Calculated properties

HfZrN2Cl2 (space group C2/m) / PBE+D3(BJ) / m_e* 0.91 m_0